| Formula | System | Functional | Remark | Result |
|---|---|---|---|---|
| the gas-phase reaction Hf(CH3O)3Cp + HOSiH2OSiH2OH → Hf(OSiH2OSiH2OH)(CH3O)2Cp + CH3OH | path: direct proton transfer from the second OH; second reactant: a molecular model of a pair of neighbouring silanols; surface modeled: silica | transition-state theory with Eckart tunneling on ωB97M-V//ωB97X-D3(BJ) | not checked against measurements; overstated, as the saddle lies below the reactants | log10 of the reaction probability per collision (100 °C, high-pressure limit) -1.5 |
| the gas-phase protolysis Rh(EtCp)(chd) + PH3 → Rh(PH2)(chd) + EtCpH | EtCpH: 1-ethylcyclopentadiene, chd: 1,3-cyclohexadiene | transition-state theory with Eckart tunneling on ωB97M-V//ωB97X-D3(BJ) | this method missed its lab check on rates | log10 of the reaction probability per collision (100 °C, high-pressure limit) -23.1; log10 of the reaction probability per collision (200 °C, high-pressure limit) -19.2; log10 of the reaction probability per collision (300 °C, high-pressure limit) -16.6; log10 of the reaction probability per collision (400 °C, high-pressure limit) -14.8 |
| SiH(CH3)3 + GeH2 → CH3GeH2SiH(CH3)CH3 (insertion, gas phase) | - | transition-state theory with Eckart tunneling on ωB97M-V//ωB97X-D3(BJ) | this method missed its lab check on rates; may be far slower at low pressure | log10 of the reaction probability per collision (100 °C, high-pressure limit) -15.4; log10 of the reaction probability per collision (200 °C, high-pressure limit) -13.2; log10 of the reaction probability per collision (300 °C, high-pressure limit) -11.7; log10 of the reaction probability per collision (400 °C, high-pressure limit) -10.6 |
| gas-phase protolysis Mo(N(CH3)2)4 + (CH3)3CNH2 → Mo((CH3)3CNH)(N(CH3)2)3 + HN(CH3)2 | - | transition-state theory with Eckart tunneling on ωB97M-V//ωB97X-D3(BJ) | this method missed its lab check on rates; part of the path wasn't followed, so the barrier may be higher | log10 of the reaction probability per collision (100 °C, high-pressure limit) -17.0; log10 of the reaction probability per collision (200 °C, high-pressure limit) -14.8; log10 of the reaction probability per collision (300 °C, high-pressure limit) -13.3; log10 of the reaction probability per collision (400 °C, high-pressure limit) -12.2 |
| reaction HfI4(g) + SiHCl3(g) → Hf(SiCl3)I3(g) + HI(g) | - | transition-state theory with Eckart tunneling on ωB97M-V//ωB97X-D3(BJ) | not checked against measurements | log10 of the reaction probability per collision (100 °C, high-pressure limit) -30.7; log10 of the reaction probability per collision (200 °C, high-pressure limit) -25.3; log10 of the reaction probability per collision (300 °C, high-pressure limit) -21.8; log10 of the reaction probability per collision (400 °C, high-pressure limit) -19.3 |
| the gas-phase abstraction Ni(dmap)2 + CH3 → Ni(CH3N(CH2)CH2CH(CH3)O)(dmap) + CH4 | dmap: 1-dimethylamino-2-propoxide | transition-state theory with Eckart tunneling on ωB97M-V//ωB97X-D3(BJ) | not checked against measurements; spin-contaminated | log10 of the reaction probability per collision (100 °C, high-pressure limit) -9.7; log10 of the reaction probability per collision (200 °C, high-pressure limit) -8.7; log10 of the reaction probability per collision (300 °C, high-pressure limit) -8.0; log10 of the reaction probability per collision (400 °C, high-pressure limit) -7.4 |
| Ta(CH3O)2Cl3 + CH3OH → Ta(CH3O)3Cl2 + HCl (gas-phase protonolysis) | - | transition-state theory with Eckart tunneling on ωB97M-V//ωB97X-D3(BJ) | this method missed its lab check on rates; overstated, as the saddle lies below the reactants | log10 of the reaction probability per collision (100 °C, high-pressure limit) -3.8; log10 of the reaction probability per collision (200 °C, high-pressure limit) -4.1; log10 of the reaction probability per collision (300 °C, high-pressure limit) -4.2; log10 of the reaction probability per collision (400 °C, high-pressure limit) -4.3 |
| the gas-phase protolysis PtH(CH3)(cod) + H2 → PtH2(cod) + CH4 | cod: 1,5-cyclooctadiene | transition-state theory with Eckart tunneling on ωB97M-V//ωB97X-D3(BJ) | this method missed its lab check on rates | log10 of the reaction probability per collision (100 °C, high-pressure limit) -17.7; log10 of the reaction probability per collision (200 °C, high-pressure limit) -14.8; log10 of the reaction probability per collision (300 °C, high-pressure limit) -12.9; log10 of the reaction probability per collision (400 °C, high-pressure limit) -11.6 |
| the gas-phase ligand exchange GaH2(C2H5) + SiH4 → GaH3 + SiH3CH2CH3 | - | transition-state theory with Eckart tunneling on ωB97M-V//ωB97X-D3(BJ) | not checked against measurements | log10 of the reaction probability per collision (100 °C, high-pressure limit) -20.7; log10 of the reaction probability per collision (200 °C, high-pressure limit) -17.3; log10 of the reaction probability per collision (300 °C, high-pressure limit) -15.0; log10 of the reaction probability per collision (400 °C, high-pressure limit) -13.4 |
| abstraction reaction WO2Cl2 + SiCl3 → WO2Cl + SiCl4 in the gas phase | - | transition-state theory with Eckart tunneling on ωB97M-V//ωB97X-D3(BJ) | not checked against measurements; strong spin-orbit coupling is left out | log10 of the reaction probability per collision (100 °C, high-pressure limit) -7.8; log10 of the reaction probability per collision (200 °C, high-pressure limit) -7.4; log10 of the reaction probability per collision (300 °C, high-pressure limit) -7.1; log10 of the reaction probability per collision (400 °C, high-pressure limit) -6.9 |
| the gas-phase ligand exchange NbH3Cp2 + Zn(C2H5)2 → NbH2(C2H5)Cp2 + ZnH(C2H5) | - | transition-state theory with Eckart tunneling on ωB97M-V//ωB97X-D3(BJ) | not checked against measurements | log10 of the reaction probability per collision (100 °C, high-pressure limit) -25.2; log10 of the reaction probability per collision (200 °C, high-pressure limit) -21.2; log10 of the reaction probability per collision (300 °C, high-pressure limit) -18.5; log10 of the reaction probability per collision (400 °C, high-pressure limit) -16.6 |
| gas-phase abstraction Cu(hfac)(vtms) + CH3 → Cu(Si(CH2)(CH3)2(CHCH2))(hfac) + CH4 | hfac: hexafluoroacetylacetonate, vtms: vinyltrimethylsilane, SiC5H12 | transition-state theory with Eckart tunneling on ωB97M-V//ωB97X-D3(BJ) | not checked against measurements | log10 of the reaction probability per collision (100 °C, high-pressure limit) -9.9; log10 of the reaction probability per collision (200 °C, high-pressure limit) -9.1; log10 of the reaction probability per collision (300 °C, high-pressure limit) -8.4; log10 of the reaction probability per collision (400 °C, high-pressure limit) -7.8 |
| SiBr2Cl2 + HCl → SiBrCl3 + HBr (gas-phase protonolysis) | - | transition-state theory with Eckart tunneling on ωB97M-V//ωB97X-D3(BJ) | this method missed its lab check on rates | log10 of the reaction probability per collision (100 °C, high-pressure limit) -27.2; log10 of the reaction probability per collision (200 °C, high-pressure limit) -22.3; log10 of the reaction probability per collision (300 °C, high-pressure limit) -19.0; log10 of the reaction probability per collision (400 °C, high-pressure limit) -16.8 |
| gas-phase ligand-exchange reaction RuHF4 + SiH4 → RuH2F3 + SiH3F | - | transition-state theory with Eckart tunneling on ωB97M-V//ωB97X-D3(BJ) | not checked against measurements; needs a change of spin, so may be far slower | log10 of the reaction probability per collision (100 °C, quartet path, high-pressure limit) -9.7; log10 of the reaction probability per collision (200 °C, quartet path, high-pressure limit) -8.5; log10 of the reaction probability per collision (300 °C, quartet path, high-pressure limit) -7.6; log10 of the reaction probability per collision (400 °C, quartet path, high-pressure limit) -7.0 |
| gas-phase reaction Ru(cyclo[CHCHCHCHN])(EtCp) + Si(NH2)4 → Ru(cyclo[CHCHCHCHN])(NHSi(NH2)3) + EtCpH | second reactant: a molecular model of an amino group; surface modeled: silicon nitride; EtCpH: 1-ethylcyclopentadiene | transition-state theory with Eckart tunneling on ωB97M-V//ωB97X-D3(BJ) | not checked against measurements; another of the model's groups binds in the highest saddle, which may lie too low | log10 of the reaction probability per collision (100 °C, high-pressure limit) -33.6; log10 of the reaction probability per collision (200 °C, high-pressure limit) -27.9; log10 of the reaction probability per collision (300 °C, high-pressure limit) -24.2; log10 of the reaction probability per collision (400 °C, high-pressure limit) -21.6 |
| WO(NH2)3Cl + NH3 → WO(NH2)4 + HCl (gas-phase protonolysis) | - | transition-state theory with Eckart tunneling on ωB97M-V//ωB97X-D3(BJ) | this method missed its lab check on rates | log10 of the reaction probability per collision (100 °C, high-pressure limit) -14.3; log10 of the reaction probability per collision (200 °C, high-pressure limit) -11.9; log10 of the reaction probability per collision (300 °C, high-pressure limit) -10.4; log10 of the reaction probability per collision (400 °C, high-pressure limit) -9.4 |
| the gas-phase abstraction ReF6 + CH3 → ReF5 + CH3F | - | transition-state theory with Eckart tunneling on ωB97M-V//ωB97X-D3(BJ) | not checked against measurements; strong spin-orbit coupling is left out | log10 of the reaction probability per collision (100 °C, high-pressure limit) -4.1; log10 of the reaction probability per collision (200 °C, high-pressure limit) -3.9; log10 of the reaction probability per collision (300 °C, high-pressure limit) -3.7; log10 of the reaction probability per collision (400 °C, high-pressure limit) -3.5 |
| gas-phase protonolysis of the hfac ligand of Ir(hfac)(CO)2 by HCl, forming IrCl(CO)2 and Hhfac | Hhfac: hexafluoroacetylacetone (enol), hfac: hexafluoroacetylacetonate | transition-state theory with Eckart tunneling on ωB97M-V//ωB97X-D3(BJ) | this method missed its lab check on rates | log10 of the reaction probability per collision (100 °C, high-pressure limit) -14.2; log10 of the reaction probability per collision (200 °C, high-pressure limit) -11.9; log10 of the reaction probability per collision (300 °C, high-pressure limit) -10.5; log10 of the reaction probability per collision (400 °C, high-pressure limit) -9.4 |
| gas-phase oxidative addition Pt(acac)2 + N2H4 → Pt(acac)2(NH2)2 | acac: acetylacetonate | transition-state theory with Eckart tunneling on ωB97M-V//ωB97X-D3(BJ) | this method missed its lab check on rates; spin-contaminated; may be far slower at low pressure | log10 of the reaction probability per collision (100 °C, high-pressure limit) -38.3; log10 of the reaction probability per collision (200 °C, high-pressure limit) -31.1; log10 of the reaction probability per collision (300 °C, high-pressure limit) -26.4; log10 of the reaction probability per collision (400 °C, high-pressure limit) -23.1 |
| the gas-phase ligand exchange Ni(CH2CHCH2)Cp + SiH(CH3)3 → NiHCp + Si(CH2CHCH2)(CH3)3 | - | transition-state theory with Eckart tunneling on ωB97M-V//ωB97X-D3(BJ) | not checked against measurements; part of the path wasn't followed, so the barrier may be higher; needs a change of spin, so may be far slower | log10 of the reaction probability per collision (100 °C, singlet path, high-pressure limit) -20.2; log10 of the reaction probability per collision (200 °C, singlet path, high-pressure limit) -17.2; log10 of the reaction probability per collision (300 °C, singlet path, high-pressure limit) -15.2; log10 of the reaction probability per collision (400 °C, singlet path, high-pressure limit) -13.8 |